Computed values

When a surface Ti atom (bonded to 5 N, and to Si of the adsorbate; level with the adsorbate-free surface's top heavy atom) beside the adsorbed product of the step Si2H6 → SiH3* + SiH3* on bare TiN(100) (coverage 0.86 per nm²) is calculated with PBEsol ΔSCF on r²SCAN+rVV10 geometries (remark: its lab check passed, but had no case like this; its calibration, in a metal, may not carry over; the product may have lower forms), the E_B(Ti 2p3/2) (E_F = 0, calibrated to one experimental line) is 454.65 eV. We ran r²SCAN ΔSCF on r²SCAN+rVV10 geometries on a surface Ti atom (bonded to H and 5 O; 1.0 Å below the adsorbate-free surface's top heavy atom) beside the adsorbed product of the step H2 → H* + H* (H2 dissociates at a bond to H) on bare rutile TiO2(110) (coverage 0.87 per nm²) (remark: its calibration, in a metal, may not carry over; the product may have lower forms; less sure, as electrons probably drifted into a level that the hole pulls down; less sure for a transition metal in a compound) and found that its Ti 2p3/2 binding energy (referenced to the vacuum level of the adsorbate-free surface, calibrated to one measured line) is 463.49 eV.